Simulation summary

| Crystal | Symmetry | System | Functional | Remark | Result |
|---|---|---|---|---|---|
| monoclinic barium thiosilicate | No. 11 | - | r2SCAN meta-GGA | - | unit cell dimension a 6.679 Å; unit-cell parameter b 6.776 Å; c lattice constant 8.933 Å |
| monoclinic W₃ReSe₇Te | No. 6 | phosphorus-for-selenium substitution (site 1 of 7), 14.3% P doping | r2SCAN+D3(BJ) | - | unit cell dimension a 5.701 Å; unit-cell parameter b 3.304 Å; c lattice constant 13.17 Å; ⟨dNN⟩ (dopant site, 3-fold coordination) 2.444 Å; relative change in mean atomic volume -2.066 % |
| hexagonal Zr₃Co₂Ga₄ | No. 174 | iridium-for-cobalt substitution (next to 3 Ga and 6 Zr), 1 of 6 replaced | r2SCAN meta-GGA | doubtful: two programs disagree under PBEsol | unit cell dimension a 6.669 Å; c lattice constant 3.799 Å |
| monoclinic CsAgSiAs₂ | No. 12 | - | r2SCAN meta-GGA | - | unit cell dimension a 6.192 Å; unit-cell parameter b 13.92 Å; c lattice constant 6.886 Å |
| monoclinic MgHg₂Te₃ | No. 9 | - | HSE06 hybrid DFT | - | unit cell dimension a 7.993 Å; unit-cell parameter b 13.84 Å; c lattice constant 8.011 Å; density ρ 6.429 g/cm3; mean nearest-neighbour (NN) spacing 2.813 Å; lattice angle β of the conventional cell 109.6 deg |
| tetragonal Co₃PtAl₄ | No. 123 | zinc-for-aluminum substitution, 1 of 16 replaced | r2SCAN meta-GGA | - | unit cell dimension a 3.993 Å; c lattice constant 6.059 Å; ⟨dNN⟩ (dopant site, 13-fold coordination) 2.638 Å; relative change in mean atomic volume -0.059 % |
| rhombohedral ordered Ga₀.₅Al₀.₅Sb | No. 160 | germanium-for-gallium substitution (site 2 of 2), 1 of 8 replaced | r2SCAN meta-GGA | - | unit cell dimension a 4.378 Å; c lattice constant 42.55 Å; ⟨dNN⟩ (dopant site, 4-fold coordination) 2.713 Å; relative change in mean atomic volume 0.909 % |
| tetragonal PdAu₄Ag₄ | No. 139 | lithium-for-silver substitution, 1 of 12 replaced | r2SCAN meta-GGA | - | unit cell dimension a 8.679 Å; c lattice constant 4.045 Å; ⟨dNN⟩ (dopant site, 12-fold coordination) 2.864 Å; relative change in mean atomic volume -0.724 % |
| NbAs2 | C2/m | Zn substituting for As (8-fold site), 1 in 24 | r2SCAN meta-GGA | - | unit cell dimension a 9.399 Å; unit-cell parameter b 3.427 Å; c lattice constant 7.792 Å; ⟨dNN⟩ (dopant site, 8-fold coordination) 2.938 Å; relative change in mean atomic volume -0.106 % |
| monoclinic ordered Ga₀.₂Al₀.₈P₀.₂As₀.₈ | No. 8 | selenium-for-arsenic substitution (site 4 of 4), 1 of 16 replaced | r2SCAN meta-GGA | - | unit cell dimension a 20.68 Å; unit-cell parameter b 3.995 Å; c lattice constant 5.616 Å; ⟨dNN⟩ (dopant site, 4-fold coordination) 2.542 Å; relative change in mean atomic volume -0.148 % |
| Hg2TeBr3 | P21/c | - | r2SCAN+D3(BJ) | - | unit cell dimension a 7.559 Å; unit-cell parameter b 10.01 Å; c lattice constant 11.66 Å |
| wurtzite cadmium sulfide | - | molybdenum-for-cadmium substitution, 1 of 18 replaced | r2SCAN meta-GGA | - | unit cell dimension a 4.152 Å; c lattice constant 6.760 Å; ⟨dNN⟩ (dopant site, 4-fold coordination) 2.366 Å; relative change in mean atomic volume -0.678 % |
| monoclinic barium azide | No. 11 | arsenic-for-nitrogen substitution (site 5 of 6), 1 of 48 replaced | HSE06 hybrid DFT | - | unit cell dimension a 5.476 Å; unit-cell parameter b 4.392 Å; c lattice constant 9.856 Å; relative change in mean atomic volume 1.439 % |
| tetragonal TbNi₂Si₂ | No. 139 | gallium-for-silicon substitution, 1 of 10 replaced | DFT (PBEsol) | - | unit cell dimension a 3.930 Å; c lattice constant 9.459 Å; ⟨dNN⟩ (dopant site, 5-fold coordination) 2.378 Å; relative change in mean atomic volume 1.030 % |
| trigonal HfP₂O₆F₂ | No. 164 | - | HSE06+D3 | - | unit cell dimension a 5.403 Å; density ρ 4.070 g/cm3; mean nearest-neighbour (NN) spacing 1.558 Å; average F nearest-neighbor distance 1.544 Å |
| hexagonal Cu₃Sn | No. 194 | - | r2SCAN meta-GGA | - | unit cell dimension a 5.507 Å; c lattice constant 4.276 Å |
| MnCoSb | Fm-3m | Ga substituting for Sb (site 1 of 2), 1 in 8 | r2SCAN meta-GGA | - | unit cell dimension a 11.59 Å; ⟨dNN⟩ (dopant site, 10-fold coordination) 2.718 Å; relative change in mean atomic volume -2.093 % |
| rhombohedral KRhTe₂ | No. 160 | tin-for-rhodium substitution, 1 of 7 replaced | r2SCAN meta-GGA | - | unit cell dimension a 4.123 Å; c lattice constant 23.79 Å; ⟨dNN⟩ (dopant site, 6-fold coordination) 2.987 Å; relative change in mean atomic volume 3.175 % |
| trigonal ordered Hf₀.₅Zr₀.₅S₀.₂₅Se₁.₇₅ | No. 156 | - | r2SCAN+D3(BJ) | - | unit cell dimension a 3.755 Å; c lattice constant 24.60 Å |
| trigonal Cd₃Zn₃S₄Te₂ | No. 156 | antimony-for-tellurium substitution (site 2 of 2), 1 of 8 replaced | r2SCAN meta-GGA | - | unit cell dimension a 4.143 Å; c lattice constant 20.46 Å; ⟨dNN⟩ (dopant site, 4-fold coordination) 2.630 Å; relative change in mean atomic volume -0.188 % |
| RuRh4Ni | Pm | - | r2SCAN meta-GGA | - | unit cell dimension a 2.692 Å; unit-cell parameter b 4.280 Å; c lattice constant 7.062 Å; density ρ 11.88 g/cm3; mean nearest-neighbour (NN) spacing 2.626 Å; mean separation ⟨d⟩ between ruthenium and its 12 closest neighbors 2.660 Å |
| monoclinic TaW₃Mo₃N₇ | No. 8 | chromium-for-molybdenum substitution (site 1 of 3), 1 of 9 replaced | r2SCAN meta-GGA | - | unit cell dimension a 7.549 Å; unit-cell parameter b 2.872 Å; c lattice constant 13.17 Å; ⟨dNN⟩ (dopant site, 6-fold coordination) 2.214 Å; relative change in mean atomic volume -0.355 % |
| SrTiSi2O7 | Cmcm | - | HSE06 hybrid DFT | - | unit cell dimension a 5.354 Å; unit-cell parameter b 14.56 Å; c lattice constant 7.080 Å |
| trigonal germanium nitride | No. 159 | lithium-for-germanium substitution (site 1 of 2), 1 of 12 replaced | r2SCAN meta-GGA | - | unit cell dimension a 8.247 Å; c lattice constant 5.967 Å; ⟨dNN⟩ (dopant site, 4-fold coordination) 1.932 Å; relative change in mean atomic volume 1.303 % |